DFT results

r2SCAN on r2SCAN+rVV10 geometries gives a free-standing β-Ga$_2$O$_3$ (100) slab (C2/m phase) with 6 cation layers (indexed with a 12.2 × 3.0 × 5.8 Å unit cell, 2×1 lateral cell, unpassivated faces, 2 Zn at Ga sites plus 1 vacant O site per 35 Å² cell, dopants in the outermost cation layer) (remark: the same calculation in r2SCAN+rVV10 missed its lab check) a segregation energy from the film center, negative if favorable of -0.426 eV per Zn.
PBEsol on r2SCAN+rVV10 geometries predicts that a free-standing (-111) film of 6 cation layers cut from monoclinic (P21/c) ZrO2 (bare, doped with 1 Zn for Zr and 1 O vacancy per 44 Å² cell, dopants in the second cation layer) (remark: the same calculation in r2SCAN+rVV10 missed its lab check) has a segregation energy from the film center, negative if favorable of -0.475 eV per Zn.
PBEsol on r2SCAN+rVV10 geometries predicts that a free-standing (110)-cut membrane of rutile-structured TiO$_2$ (P42/mnm) comprising 6 cationic layers (2×1, bare, 1 Zn for Ti and 1 O vacancy per cell (38 Å²), dopants in the cation layer just beneath the outermost one) (remark: the same calculation in r2SCAN+rVV10 missed its lab check) has a segregation energy from the film center, negative if favorable of 0.252 eV per Zn.